Cd4HgS4Se (R3m), (11-20) surface, 8.3 Å film by N12 (remark: doubtful: it includes the strain energy of another functional's geometry) → surface formation energy 0.26 J m⁻²
ZrCuGe (P4/nmm, #129), (001)-oriented surface, 13.3-Å-thick slab by GGA-PBEsol → surface formation energy 2.06 J m⁻²
Sc4FeGa (C2/c, #15), (010)-oriented surface, 11.5-Å-thick slab by LDA (remark: doubtful: it includes the strain energy of another functional's geometry) → surface formation energy 1.01 J m⁻²
ZnO (Pnma), (001) surface, 13.0 Å film by r²SCAN → surface formation energy 0.69 J m⁻²
Fe2Co2PtNi (P-3m1), (11-20) surface, 8.1 Å film by HSE06 (remark: doubtful: it includes the strain energy of another functional's geometry) → surface formation energy 2.07 J m⁻²
LaNi4In6 (I-42m, #121), (001)-oriented surface, 14.2-Å-thick slab by PET-OMat-S (machine-learned potential) → surface formation energy 1.05 J m⁻²
Ba3NF3 (P21/m, #11), (010)-oriented surface, 8.0-Å-thick slab by GGA-PBEsol → surface formation energy 0.50 J m⁻²
TiNb2Ru3 (P-3m1), (11-20) surface, 8.8 Å film by r²SCAN → surface formation energy 2.08 J m⁻²